Computed values

Formula	Symmetry	Case	Theory	Result
tetragonal Fe2Ni3Pt3	No. 99	biaxial ε∥ = +2%, (001) plane	PBE	total magnetic moment per atom 1.16 μB per atom
trigonal In2S3	No. 164	biaxial ε∥ = +1%, (0001) plane	PBE+D3(BJ)	lowest optical phonon frequency at Γ (imaginary shown as negative) -97.28 cm⁻¹